{"compound": "interstitial S inside the layer in free-standing monolayer MoSSe (Janus 2H)", "method": "r2SCAN+rVV10", "remark": "the same atoms are lower as another defect; such values missed their lab check", "acceptor level (0/−) above Ev [eV]": 1.97, "acceptor level (0/−) below Ec [eV]": -0.30, "absolute (0/-1) transition level (vacuum level = 0) [eV]": -3.91}
{"compound": "conversion of adsorbed MoF6 and adsorbed zinc into adsorbed MoF5 and adsorbed ZnF on Mo(110)", "method": "harmonic transition-state theory on optB88-vdW//rev-vdW-DF2", "remark": "the same calculation in rev-vdW-DF2 missed its lab check on barriers; only an estimate, as no saddle converged; further bonds break past the saddle", "log10 of the backward rate constant in site⁻¹ s⁻¹ at 300 °C and unit coverages": -3.4}
{"compound": "aqueous conversion of [Ru(C2H4NO2)(H2O)4]²⁺ (octahedral, doublet, ligand bound by 1 amine N and 1 carboxyl O) to [Ru(C2H5NO2)(OH)(H2O)4]²⁺ (octahedral, doublet, ligand bound by 1 carboxyl O, protonated at amine N)", "system": "balanced by liquid water; ligand, in any protonation state: glycinate", "method": "r2SCAN-D4/SMD//B3LYP-D4 with no outer waters", "remark": "not checked against measurements", "standard Gibbs free energy change at 25 °C [kJ/mol]": 15.2}
{"compound": "gaseous WCl2Br3", "system": "name: tribromodichlorotungsten", "method": "ωB97X-D3(BJ)", "stockholder (Hirshfeld) charge on W [e]": 0.44, "minimum Hirshfeld atomic charge q(Cl) [e]": -0.16, "most positive Cl net atomic charge by Hirshfeld partitioning [e]": -0.03, "minimum Hirshfeld atomic charge q(Br) [e]": -0.14, "most positive Br net atomic charge by Hirshfeld partitioning [e]": -0.05, "Hirshfeld spin population ρ_spin(W)": 0.77}
{"compound": "formation of SiI3* and iPr-amd* from SiI3N(C(CH3)(NCH(CH3)2))(CH(CH3)2)* on the CoSi(100) surface terminated by Co and Si atoms", "system": "iPr-amd: N,N'-diisopropylacetamidinate", "method": "rev-vdW-DF2", "remark": "not checked against measurements; an adsorbate has partly split; a lower, chelated state may have been missed", "reaction energy for separately adsorbed reactants and products [eV]": -1.60}
{"compound": "vacancy of P beside a vacancy of P in the same plane in free-standing monolayer phosphorene", "method": "r2SCAN+rVV10", "remark": "such values missed their lab check", "acceptor level (0/−) above Ev [eV]": 1.40, "acceptor level (0/−) below Ec [eV]": -0.37, "absolute (0/-1) transition level (vacuum level = 0) [eV]": -3.80}
{"compound": "gaseous ZnF2", "system": "name: zinc difluoride", "method": "binary-encounter-Bethe (BEB) theory on Hartree-Fock orbitals with an ωB97M-V threshold", "remark": "not checked against measurements", "ionization rate constant Kiz for Maxwellian electrons at Te = 2 eV [m³/s]": 1.5e-17, "ionization rate constant Kiz for Maxwellian electrons at Te = 3 eV [m³/s]": 2.4e-16, "ionization rate constant Kiz for Maxwellian electrons at Te = 5 eV [m³/s]": 2.5e-15, "ionization rate constant Kiz for Maxwellian electrons at Te = 10 eV [m³/s]": 2e-14}
{"compound": "bare (100) face of TiN", "system": "RuO4 adsorbed on a full inhibitor layer of pyrrole (bound by pyrrole → C4H4N* + ½ H2; 3.9 per nm²), in-plane cell area 1.78 nm²", "method": "transition-state theory on r2SCAN+rVV10", "remark": "not checked against measurements; the inhibitors move aside, over an unknown barrier; with estimated vibrations", "Arrhenius E_des for intact molecular desorption at 250 °C [eV]": 5.45, "lg(A/s⁻¹) for desorption of the undissociated molecule, T = 250 °C": 17.8, "lg(k_des/s⁻¹), molecular desorption, T = 150 °C": -47.2, "lg(k_des/s⁻¹), molecular desorption, T = 250 °C": -34.8, "lg(k_des/s⁻¹), molecular desorption, T = 350 °C": -26.3}
{"compound": "amorphous In-Ga-Zn oxide (In:Ga:Zn = 1:3:6)", "system": "Zn atom (bonded to 5 O; to 4 O without the defect; 2.38 Å from the defect) at interstitial H (charge -1; as a hydroxyl; nearest metals Zn at 2.4 Å, Zn at 2.4 Å, Zn at 2.6 Å, Ga at 2.7 Å and Ga at 2.8 Å)", "method": "DFT-r2SCAN", "remark": "not checked against measurements; a learned potential made the glass; metals trap two of the electrons, and in HSE06 such forms are almost never as stable as charge +1; includes a lasting rearrangement of the glass; without the cell's charged background, about 0.2 eV higher per unit of positive charge; with the core hole its sign may differ", "initial-state Zn 1s core-level binding energy shift relative to the Zn average in the defect-free film [eV]": 0.20, "ΔEB(Zn 1s, initial state) with respect to the same site in the defect-free cell [eV]": -0.17}
{"compound": "isolated system of one neutral boron atom and one neutral sodium atom", "system": "lowest potential curve found, separated-atom asymptote set to zero", "method": "scalar-relativistic ωB97M-V", "remark": "not checked against measurements", "energy relative to the separated atoms at R = 0.25 Å [eV]": 885.4, "energy relative to the separated atoms at R = 0.3 Å [eV]": 627.9, "energy relative to the separated atoms at R = 0.35 Å [eV]": 455.3, "energy relative to the separated atoms at R = 0.4 Å [eV]": 331.9, "energy relative to the separated atoms at R = 0.45 Å [eV]": 243.3, "energy relative to the separated atoms at R = 0.5 Å [eV]": 179.8}
{"compound": "rhombohedral lead zirconate titanate 50/50", "space_group": "R3m", "system": "point defect Al(i)", "method": "DFT-HSE06", "remark": "this charge state isn't settled", "minimum Al–O interatomic distance in charge state +3 [Å]": 1.81, "minimum Al–O interatomic distance in charge state +2 [Å]": 1.80, "minimum Al–O interatomic distance in charge state +1 [Å]": 1.84}
{"compound": "amorphous In-Zn oxide (In:Zn = 1:5)", "system": "Zn atom (bonded to 4 O at 1.98 to 2.13 Å), defect-free, quenched sample 1", "method": "r2SCAN with semicore states", "remark": "such values missed their lab check; a learned potential made the glass", "⁶⁷Zn C_Q [MHz]": 22.2}